crystal	symmetry	case	theory	remark	result	lab value
MgGeN2	R-3m, No. 166	under biaxial strain of +2% in the (0001) plane	MACE-MPA-0+D3(BJ) (machine-learned potential)	-	frequency of the lowest Γ-point optical mode (negative values denote imaginary frequencies) 183.3 cm⁻¹	-
ZrTaTi2Si4	Pmm2, No. 25	-	PET-OMat-S (machine-learned potential)	-	frequency of the lowest Γ-point optical mode (negative values denote imaginary frequencies) 36.08 cm⁻¹	-
La4O3Te3	P2/m, No. 10	-	MACE-MPA-0 (machine-learned potential)	-	frequency of the lowest Γ-point optical mode (negative values denote imaginary frequencies) -149.4 cm⁻¹	-
Sr2TiPbO6	Fm-3m, No. 225	same cell size and shape as Ba2TiPbO6	GGA-PBE	-	frequency of the lowest Γ-point optical mode (negative values denote imaginary frequencies) -156.3 cm⁻¹	-
CsAgF2	P4/mmm	-	PET-MAD-S 1.6 (machine-learned potential)	-	frequency of the lowest Γ-point optical mode (negative values denote imaginary frequencies) -181.6 cm⁻¹	-
Zr3TiSnAl3	Pm, No. 6	-	PET-OMat-S (machine-learned potential)	-	frequency of the lowest Γ-point optical mode (negative values denote imaginary frequencies) 72.05 cm⁻¹	-
Al2BN3	-	freestanding sheet, biaxial strain ε_∥ = +2%	GGA-PBEsol	-	frequency of the lowest Γ-point optical mode (negative values denote imaginary frequencies) 217.2 cm⁻¹	-
CaGa2P2	P6_3/mmc, No. 194	under an applied pressure of 2 GPa	GGA-PBE	-	frequency of the lowest Γ-point optical mode (negative values denote imaginary frequencies) 54.26 cm⁻¹	-
FePtAuNi	Pmmm, No. 47	-	EAM (force field)	not the ground state	frequency of the lowest Γ-point optical mode (negative values denote imaginary frequencies) 91.93 cm⁻¹	-
rock-salt NbC	-	under biaxial strain of -1.5% in the (111) plane	MACE-MPA-0 (machine-learned potential)	-	frequency of the lowest Γ-point optical mode (negative values denote imaginary frequencies) 448.2 cm⁻¹	-
SrSnO2	R3m, No. 160	-	GGA-PBE	-	frequency of the lowest Γ-point optical mode (negative values denote imaginary frequencies) 101.8 cm⁻¹; mean electronic dielectric constant ε_∞ 5.805	-
GaAlNAs	P3m1	-1% biaxial strain in the (0001) plane	SevenNet-0 (machine-learned potential)	-	frequency of the lowest Γ-point optical mode (negative values denote imaginary frequencies) 89.28 cm⁻¹	-
GaAl2PAs2	P3m1, No. 156	-	GGA-PBEsol	-	frequency of the lowest Γ-point optical mode (negative values denote imaginary frequencies) 61.13 cm⁻¹; mean electronic dielectric constant ε_∞ 10.22	-
PdCoOSe	R3m, No. 160	-	GGA-PBEsol	-	frequency of the lowest Γ-point optical mode (negative values denote imaginary frequencies) 99.17 cm⁻¹	-
NbTi3Ge4	Pmmm, No. 47	-	PET-OMAD-S (machine-learned potential)	-	frequency of the lowest Γ-point optical mode (negative values denote imaginary frequencies) -39.59 cm⁻¹	-
CaPbTi2O6	Pmm2, No. 25	-	SevenNet-l3i5 (machine-learned potential)	doubtful: it relaxed to a cell whose proportions differ from the given one's by over 8%	frequency of the lowest Γ-point optical mode (negative values denote imaginary frequencies) 69.69 cm⁻¹	-
In2S3	R-3c, No. 167	under biaxial strain of +2.4% in the (0001) plane	MACE-MPA-0 (machine-learned potential)	-	frequency of the lowest Γ-point optical mode (negative values denote imaginary frequencies) 57.75 cm⁻¹	-
tetragonal BiOBr	P4/nmm, No. 129	[100] axis strained uniaxially by +1.5%	rev-vdW-DF2	-	frequency of the lowest Γ-point optical mode (negative values denote imaginary frequencies) 59.21 cm⁻¹	-
Pb2WO5	C2/m, No. 12	-	GGA-PBEsol	-	frequency of the lowest Γ-point optical mode (negative values denote imaginary frequencies) 24.74 cm⁻¹; mean electronic dielectric constant ε_∞ 4.553; long-wavelength index of refraction (isotropic average) 2.134	-
CdZnO2	R3m, No. 160	-	PET-OMAD-S (machine-learned potential)	-	frequency of the lowest Γ-point optical mode (negative values denote imaginary frequencies) 60.21 cm⁻¹	-
B20 CoSi	-	-	PET-OMat-S (machine-learned potential)	-	frequency of the lowest Γ-point optical mode (negative values denote imaginary frequencies) 180.2 cm⁻¹	-
Ti2Fe4SnC	P4/mmm, No. 123	under an applied pressure of 2.5 GPa	DFT-LDA	-	frequency of the lowest Γ-point optical mode (negative values denote imaginary frequencies) -284.0 cm⁻¹	-
Zr2Ti2VN5	R-3m, No. 166	-	SevenNet-0 (machine-learned potential)	-	frequency of the lowest Γ-point optical mode (negative values denote imaginary frequencies) 101.7 cm⁻¹	-
PtNiCu2	R3m, No. 160	-	MACE-MPA-0 (machine-learned potential)	-	frequency of the lowest Γ-point optical mode (negative values denote imaginary frequencies) 67.39 cm⁻¹	-
Hg4SSeTe2	R3m, No. 160	-	Stillinger-Weber (force field)	-	frequency of the lowest Γ-point optical mode (negative values denote imaginary frequencies) 28.39 cm⁻¹	-
SnGeSi2O8	Pm, No. 6	-	SevenNet-l3i5 (machine-learned potential)	-	frequency of the lowest Γ-point optical mode (negative values denote imaginary frequencies) 147.7 cm⁻¹	-
Bi4GaAlSb6	Pm, No. 6	-	PET-OMat-S (machine-learned potential)	-	frequency of the lowest Γ-point optical mode (negative values denote imaginary frequencies) -29.09 cm⁻¹	-
TaNbP2	P-6m2	at 4 GPa	GGA-PBE	-	frequency of the lowest Γ-point optical mode (negative values denote imaginary frequencies) 187.3 cm⁻¹	-
GeSiO4	Pmn2_1, No. 31	+1.5% shear deformation between [001] and [100]	CHGNet 0.3.0 (machine-learned potential)	-	frequency of the lowest Γ-point optical mode (negative values denote imaginary frequencies) 158.3 cm⁻¹	-
SbBN2	P3m1, No. 156	-	GGA-PBEsol	-	frequency of the lowest Γ-point optical mode (negative values denote imaginary frequencies) 162.4 cm⁻¹	-
HgCaOSe	P3m1, No. 156	-	MACE-MPA-0 (machine-learned potential)	-	frequency of the lowest Γ-point optical mode (negative values denote imaginary frequencies) 54.95 cm⁻¹	-
4H-SiC	P63mc	started as P63mc (form 1)	r²SCAN	-	frequency of the lowest Γ-point optical mode (negative values denote imaginary frequencies) 200.1 cm⁻¹; mean electronic dielectric constant ε_∞ 6.620	electronic permittivity 6.56 (4H, in the basal plane)